Computed values

monoclinic Pd5Si (20-3) surface (#12) / r2SCAN meta-GGA (remark: perhaps lowered by a distortion) / γ_surf 1.56 J m-2
AlAsO4 (P3121) / r2SCAN meta-GGA / ρ 3.33 g/cm^3 / ΔE vs. competing phases -91 meV per atom / atomization energy per atom 5.15 eV atom⁻¹; vs lab value: density 3.36 g/cm³ (trigonal, 293 K, X-ray density)
monoclinic LuAl7C32N16H32Br24 (#5) / HSE06 hybrid DFT / calculated bandgap 3.54 eV
TiWRe2 (Fm-3m) / DFT-LDA / calculated bandgap 0.00 eV
tetragonal HfGeSe (#129) / r2SCAN+rVV10 / ΔE_f -1.09 eV atom⁻¹
CoCd15Sn16As24P8 (P1) / r2SCAN+rVV10 / mean atomic volume 27.0 Å^3/atom
orthorhombic SnLa2Te (#63) / r2SCAN meta-GGA / shear modulus of elasticity 28 GPa / Young's modulus 73 GPa
K2NiF4-type barium orthostannate / derived from r2SCAN+rVV10, and from the RPA on the lowest face (on RPBE's orbitals, with r2SCAN+rVV10's relaxation) / Griffith critical stress intensity factor from the random-phase approximation 0.426 MPa √m
β-NaFeO2-type zinc germanium nitride, neutral nitrogen monovacancy (V_N) / r2SCANh / change in total cell magnetization due to one vacancy 1 μB
triclinic IrBi7Sb24S48 (#1) / r2SCAN+D4 / magnetic moment per atom 0.00 μB/atom
cubic In4GeS4 (#205), arsenic substituting for sulfur (As_S) / the study of a defect (r2SCAN, against HSE06's band edges) / defect formation energy at mid-gap under the most favorable growth conditions 1.15 eV
orthorhombic InCaBr3 (041) surface (#63) / r2SCAN+rVV10 / γ_surf 0.25 J m-2
orthorhombic GaCu3Te4 (#31) / r2SCAN+rVV10 / ΔE_f -0.18 eV atom⁻¹
B1 barium oxide / r2SCAN meta-GGA / ρ 5.98 g/cm^3 / ΔE vs. competing phases -511 meV per atom / atomization energy per atom 5.20 eV atom⁻¹; vs lab value: density 6.09 g/cm³ (halite, calculated from molar volume), cohesive energy 5.15 eV per atom (from formation heats)
rhombohedral SnPb4Te5 (#166) / r2SCAN+rVV10 / compression modulus 45 GPa
Mg2CdZn2S5 (Cmc21) / HSE06 hybrid DFT / calculated smallest direct band-gap energy E_g,dir 3.46 eV / calculated energy gap including spin-orbit interaction 3.44 eV / ρ 3.40 g/cm^3 / ΔE vs. competing phases 12 meV per atom
tetragonal SnZnMgO4 (#91), neutral oxygen monovacancy (V_O) / r2SCAN meta-GGA / change in total cell magnetization due to one vacancy 0.00 μB
tetragonal ZrNa4Se4 (#137) / HSE06 hybrid DFT / calculated smallest direct band-gap energy E_g,dir 3.17 eV
Cu2GaBS4 (I-4) / the study of doping limits (r2SCAN, against HSE06's band edges) / E_CBM − E_pin for n-type doping 1.80 eV / p-type doping limit above the VBM -0.28 eV / larger of the n-type and p-type doping limits 1.80 eV
tetragonal BeNi2 (001) surface (#139) / r2SCAN meta-GGA / γ_surf 2.66 J m-2
orthorhombic Cd3Te2S (#44), neutral cadmium monovacancy (V_Cd) / r2SCAN+rVV10 / change in total cell magnetization due to one vacancy 0.00 μB
rhombohedral La2SF4 (#166) / r2SCAN+U ΔSCF, scaled to measurement / estimated E_abs (Ce³⁺, lowest 4f→5d) 4.56 eV
orthorhombic Pd3BaSi (#74) / r2SCAN+rVV10 / ΔE_f -0.70 eV atom⁻¹
hexagonal SnTi4C3 (#194) / r2SCAN meta-GGA / ΔE_f -0.91 eV atom⁻¹